First-principles data

1. Li2BaPt [R3m]: r²SCAN charge-current spin polarization P_j (majority spin positive) 0.00 %, smallest principal plasma frequency 2.03 eV, highest Drude plasma frequency along any direction 2.07 eV, ρλ product 47.7 10⁻¹⁶ Ω m², product of bulk resistivity and mean free path along the most favourable axis 45.7 10⁻¹⁶ Ω m², ρλ figure of merit along the least favorable axis 52.2 10⁻¹⁶ Ω m²
2. Sn5SbTe4 [R-3m]: r²SCAN+rVV10 charge-current spin polarization P_j (majority spin positive) 0.00 %, square root of the Fermi-surface average of v_F² 7.21 10⁵ m/s, smallest principal plasma frequency 3.62 eV, ρλ product 29.7 10⁻¹⁶ Ω m², product of bulk resistivity and mean free path along the most favourable axis 29.4 10⁻¹⁶ Ω m², ρλ figure of merit along the least favorable axis 30.3 10⁻¹⁶ Ω m²
3. Ge3Te4 [R-3m]: r²SCAN charge-current spin polarization P_j (majority spin positive) 0.00 %, smallest principal plasma frequency 3.98 eV, highest Drude plasma frequency along any direction 4.45 eV, ρλ product 16.6 10⁻¹⁶ Ω m², product of bulk resistivity and mean free path along the most favourable axis 16.4 10⁻¹⁶ Ω m², ρλ figure of merit along the least favorable axis 16.9 10⁻¹⁶ Ω m²
4. Ir2TiAl [I4/mmm]: r²SCAN charge-current spin polarization P_j (majority spin positive) 65 %, smallest principal plasma frequency 1.69 eV, highest Drude plasma frequency along any direction 4.46 eV, ρλ product 13.9 10⁻¹⁶ Ω m², product of bulk resistivity and mean free path along the most favourable axis 10.1 10⁻¹⁶ Ω m², ρλ figure of merit along the least favorable axis 56.9 10⁻¹⁶ Ω m²
5. Li2CuSn [F-43m]: r²SCAN charge-current spin polarization P_j (majority spin positive) 0.00 %, smallest principal plasma frequency 6.87 eV, highest Drude plasma frequency along any direction 6.87 eV, ρλ product 11.1 10⁻¹⁶ Ω m², product of bulk resistivity and mean free path along the most favourable axis 11.1 10⁻¹⁶ Ω m², ρλ figure of merit along the least favorable axis 11.1 10⁻¹⁶ Ω m²
6. SrCu5P3 [Cmcm]: r²SCAN charge-current spin polarization P_j (majority spin positive) 0.00 %, smallest principal plasma frequency 2.22 eV, highest Drude plasma frequency along any direction 4.33 eV, ρλ product 19.8 10⁻¹⁶ Ω m², product of bulk resistivity and mean free path along the most favourable axis 12.7 10⁻¹⁶ Ω m², ρλ figure of merit along the least favorable axis 41.5 10⁻¹⁶ Ω m²
7. SrAl2Si2 [P-3m1]: r²SCAN charge-current spin polarization P_j (majority spin positive) 0.00 %, smallest principal plasma frequency 0.71 eV, highest Drude plasma frequency along any direction 1.37 eV, ρλ product 144.0 10⁻¹⁶ Ω m², product of bulk resistivity and mean free path along the most favourable axis 113.2 10⁻¹⁶ Ω m², ρλ figure of merit along the least favorable axis 316.5 10⁻¹⁶ Ω m²
8. WC-type ZrSe [P-6m2]: r²SCAN charge-current spin polarization P_j (majority spin positive) 0.00 %, smallest principal plasma frequency 1.00 eV, highest Drude plasma frequency along any direction 1.21 eV, ρλ product 172.9 10⁻¹⁶ Ω m², product of bulk resistivity and mean free path along the most favourable axis 154.4 10⁻¹⁶ Ω m², ρλ figure of merit along the least favorable axis 183.9 10⁻¹⁶ Ω m²
9. NbMo3 [Immm]: r²SCAN charge-current spin polarization P_j (majority spin positive) 0.00 %, smallest principal plasma frequency 6.95 eV, highest Drude plasma frequency along any direction 7.79 eV, ρλ product 8.0 10⁻¹⁶ Ω m², product of bulk resistivity and mean free path along the most favourable axis 7.2 10⁻¹⁶ Ω m², ρλ figure of merit along the least favorable axis 9.3 10⁻¹⁶ Ω m²
10. MoPd2 [Immm]: r²SCAN+rVV10 charge-current spin polarization P_j (majority spin positive) 0.00 %, square root of the Fermi-surface average of v_F² 5.20 10⁵ m/s, smallest principal plasma frequency 4.52 eV, ρλ product 8.7 10⁻¹⁶ Ω m², product of bulk resistivity and mean free path along the most favourable axis 6.1 10⁻¹⁶ Ω m², ρλ figure of merit along the least favorable axis 13.6 10⁻¹⁶ Ω m²
11. Sc2GeAs [Cmcm]: r²SCAN charge-current spin polarization P_j (majority spin positive) 0.00 %, smallest principal plasma frequency 2.17 eV, highest Drude plasma frequency along any direction 3.84 eV, ρλ product 27.9 10⁻¹⁶ Ω m², product of bulk resistivity and mean free path along the most favourable axis 15.2 10⁻¹⁶ Ω m², ρλ figure of merit along the least favorable axis 55.6 10⁻¹⁶ Ω m²
12. WGe2 [Pnma]: r²SCAN charge-current spin polarization P_j (majority spin positive) 0.00 %, smallest principal plasma frequency 1.47 eV, highest Drude plasma frequency along any direction 1.81 eV, ρλ product 73.6 10⁻¹⁶ Ω m², product of bulk resistivity and mean free path along the most favourable axis 58.7 10⁻¹⁶ Ω m², ρλ figure of merit along the least favorable axis 87.1 10⁻¹⁶ Ω m²